First-principles data

## Na2BaSiO4 in P213
r2SCAN meta-GGA results
mean atomic volume: 14 Å³ per atom

## TiSc2Si in P4/nmm, #129
r2SCAN meta-GGA results
crystallographic density Dx: 3.40 g/cc
signed distance to the hull of all other phases (positive above): 51 meV per atom
atomisation energy per atom: 4.86 eV/atom
N(EF): 0.84 per eV per atom

## Cr2Tm2O7 in I4_1/a, #88
r2SCANh results
remark: 4f levels left out
r2SCANh band gap: 1.35 eV
minimum direct gap minus fundamental gap from r2SCANh: 0.24 eV

## 2H-WTe2 in P6_3/mmc, #194
HSE06 hybrid DFT results
calculated minimum vertical gap between the valence and conduction bands: 1.36 eV
calculated energy gap including spin-orbit interaction: 0.97 eV
lab value: WTe2 (1T'): band gap = 0.06 eV (monolayer, film, epitaxial, approximate, spin-orbit gap, STS and ARPES)